Within PET-MAD-S 1.6 (machine-learned potential), orthorhombic Na₂AuP in Cmcm (uniaxially strained by -0.5% along [001]) (remark: without LO-TO splitting) is found to have a top zone-centre optical mode of 345 cm⁻¹.

rhombohedral SnPbSi₆ in R3m was studied in GGA-PBE (remark: without LO-TO splitting), where its top zone-centre optical mode equals 430 cm⁻¹.